Task: estimate the rev-vdW-DF2 result for the band of the Si-O stretch of OH bonded to Hf and Si (one mode per cell) at the reacting site after the step O-H* + HfCl4 → O-HfCl3* + HCl on α-quartz SiO2(0001) (9.7 geminal silanols nm⁻²) (in-plane cell area of 1.4 nm²) (remark: such values missed their lab check in r2SCAN+rVV10; the product may have lower forms; less sure, as it couples to atoms that were held).
Answer: harmonic frequency 794 1/cm

Task: estimate the PBEsol result for the band of the O-H stretch of weakly hydrogen-bonded OH bonded to two Hf (the higher in wavenumber of 2 such; one mode per cell) at the reacting site after the step O-H* + (O)2HfCl2* → (O)3HfCl* + HCl (earlier: HfCl4 binds at O-H and loses Cl as HCl, then the grafted group loses Cl as HCl to another O-H; one surface proton had also moved) on hydroxylated (001)-oriented monoclinic HfO2 surface with 7.6 × 10¹⁴ bridging OH/cm² (in-plane cell area of 1.1 nm²) (remark: such values missed their lab check in r2SCAN+rVV10; the product may have lower forms).
Answer: harmonic frequency 3607 1/cm